First-principles data

| Formula | Symmetry | Case | Functional | Remark | Result |
|---|---|---|---|---|---|
| initially bare Si(100), with buckled dimers (p(2×2)), after adding 13.5 F per nm² | - | one impact of a neutral 35 eV Ar atom, incident along the normal, on a line that passes 0.72 Å from F 1.0 Å above the top and 1.81 Å from Si 0.2 Å below the top, slab at 0 K, depths below the host's highest atom, negative above it | r²SCAN molecular dynamics | one trajectory, not a mean | gain in potential energy (at 1 fs) -0.01 eV; gain in potential energy (at 6 fs) 0.11 eV; gain in potential energy (at 11 fs) 1.56 eV; gain in potential energy (at 16.4 fs) 8.76 eV; gain in potential energy (at 18.8 fs) 11.65 eV; gain in potential energy (at 23.3 fs) 11.98 eV |
| elementary step SiH$_{2}$Cl$_{2}$* → SiH$_{2}$Cl* + Cl* on the Si-precovered (7.6 per nm²) Si-terminated IrSi(011) surface, axes b < a < c | - | A = 1.57 nm² | rev-vdW-DF2 | this method missed its lab check on clean surfaces' barriers; the clean surface's value is doubtful; it binds differently on the clean surface | energy of the transition state less that on the clean surface, both relative to the gas 0.44 eV |
| one Sb atom filling a single Si vacancy 2.1 Å beneath the Sc-terminated (010) facet of ScSi | - | axes labelled so that c < a < b | BEEF-vdW on rescaled rev-vdW-DF2 geometries | the same calculation in rev-vdW-DF2 missed its lab check on pure metals | substitution energy (Sb taken from gaseous SbH3 minus 3/2 H2, Si returned to solid Si) -0.48 eV |
| single Rh adatom on the Ni(100) surface | - | - | RPBE | - | distance to the nearest Ni atom (at its lowest site) 2.42 Å; height above the clean surface's outermost atom (at its lowest site) 1.65 Å; Bader charge (at its lowest site) -0.19 e; magnitude of its Hirshfeld spin moment (at its lowest site) 1.15 μB |
| an O vacancy holding one H in amorphous In-Y oxide (In:Y = 5:1) | - | - | r2SCAN | a learned potential made the glass; not checked against measurements; in r2SCAN it would probably ionise first at some sites | standard deviation over sites of the lowest single-hop barrier (charge +1, from H on metal to a hydroxyl) 0.45 eV; standard deviation over sites of the lowest single-hop barrier (charge +1, H moves among the metals) 0.75 eV |
| 4H-SiC | P63mc | Mg on Si's site next to interstitial C, 4H polytype, charge -1, spin 1/2, on the quasi-cubic site of Si, about Cs symmetry, nucleus: C with 3 Si at 1.82 Å and 1 Mg at 2.05 Å, 2.95 Å from the atom with the most spin, mean of 2 alike | DD-PBE0 on HSE06 geometries | - | isotropic ¹³C hyperfine coupling a 7.84 MHz; axial ¹³C hyperfine coupling b (A∥ = a + 2b) 1.38 MHz; net spin on the atom (in its Voronoi cell) 0.011 electrons |
| product complex of the gas-phase protolysis Ta((CH3)3CN)(N(CH3)2)3 + H2O2 → Ta((CH3)3CN)(N(CH3)2)2(OOH) + HN(CH3)2 | - | multiplicity: singlet | PW6B95-D3(BJ)//ωB97X-D3(BJ) | not checked against measurements | enthalpy at 298 K relative to the separated reactants -124.1 kJ/mol |
| the reaction CH3OH* → CH3* + OH* on Ru(10-15) precovered with 1.8 (Cp) per nm² | - | 1.69 nm² cell | harmonic transition-state theory on r²SCAN+rVV10//rev-vdW-DF2 | the same calculation in rev-vdW-DF2 missed its lab check on clean surfaces' barriers | log10 of the forward rate constant in s⁻¹ (200 °C) -2.7; log10 of the forward rate constant in s⁻¹ (300 °C) -0.1; log10 of the forward rate constant in s⁻¹ (400 °C) 1.8; log10 of the backward rate constant in s⁻¹ (300 °C, per site at unit coverages) -17.0; log10 of the reaction probability per collision from the gas (300 °C, if the layer doesn't block it) -8.3 |
| bilayer of PtSSe (S-Pt-Se from the bottom) on PtSSe (Se-Pt-S from the bottom) in AcB AcB stacking | - | registry given bottom first, anions in caps | HSE06 on r²SCAN+rVV10 geometries | not checked against measurements | valence band maximum relative to the vacuum above (at 0.23 of the way from Γ to K) -5.313 eV; share of the valence band maximum on layer 1 from the bottom 50 %; share of the valence band maximum on layer 2 from the bottom 50 %; conduction band minimum relative to the vacuum above (at 0.50 of the way from Γ to M) -4.115 eV; share of the conduction band minimum on layer 1 from the bottom 50 %; share of the conduction band minimum on layer 2 from the bottom 50 % |
| α-cristobalite SiO$_{2}$(101) surface with 4.9 single silanol groups/nm² | - | reaction O-H* + Al(OMe)3 → O-Al(OMe)2* + MeOH (first ligand exchange), simulation cell of area 1.63 nm² | HSE06-D3(BJ)//r²SCAN+rVV10 | r2SCAN+rVV10 missed its lab check on barriers | activation barrier (from the adsorbed state) 0.29 eV; transition-state energy (relative to the separated reactants) -1.64 eV; reverse barrier (from the adsorbed products) 1.02 eV; overall barrier (largest rise from any state to a later one, desorption included) 1.07 eV |
| cubic gallium arsenide | - | complex formed by Te at the As position and a Ga vacancy, charge -1, spin 1/2, about Cs symmetry, nucleus: As with 3 Ga at 2.45 Å, with the most spin | r²SCAN on HSE06 geometries | sensitive to the k-mesh; rough, as it's sensitive to the k-mesh | quadrupole coupling eQVzz/h of ⁷⁵As 58.4 MHz |
| W_Ga near the a-Al$_{2}$O$_{3}$/a-InGaZnO$_{4}$ interface | - | 0.6 Å deep in the a-InGaZnO$_{4}$ layer measured from interface 2, bonded to 5 O | HSE06 | one site in one model | net spin moment (charge state 0) 1 μB; length of the W atom's shortest bond, to O (charge state 0) 1.778 Å; intrinsic atomic orbital (IAO) charge of the W atom (charge state 0) 1.50 e; largest Hirshfeld spin of one atom, on W (charge state 0) 0.78 μB |